We ran r2SCAN+rVV10 on a sheet of Sb2S3 in P21/m (1 layer) and found that its valence band maximum below the vacuum level is 5.2 eV. We ran r2SCAN+rVV10 on a freestanding sheet of SnAu2F8 and found that its valence band maximum below the vacuum level is 9.3 eV. When the (0 1 0) orthorhombic ordered Cd0.2Zn0.8Se0.6Te0.4 surface in Imm2 (4.2 Å slab) is calculated with DFT-r2SCAN, the valence band maximum below the vacuum level is 5.3 eV. When the (1 0 0) orthorhombic ordered BaSe0.5Te0.5 surface in Pmmn (11.9 Å slab) is calculated with TASK, the valence band maximum below the vacuum level is 3.9 eV. When the (010) surface of fergusonite LuNbO4 in C2/c (16.2 Å film) is calculated with DFT-PBEsol, the valence band maximum below the vacuum level is 7.2 eV. We ran r2SCAN+D3(BJ)-ATM on the (110) surface of chalcopyrite CuBSe2 in I-42d (9.3 Å film) and found that its valence band maximum below the vacuum level is 5.3 eV. When a freestanding sheet of InNbO3 is calculated with DFT-PBEsol, the valence band maximum below the vacuum level is 5.5 eV. When the (0 1 0) monoclinic Al3BNP3 surface in Cm (8.7 Å slab) is calculated with vdW-DF3-opt2, the valence band maximum below the vacuum level is 5.4 eV.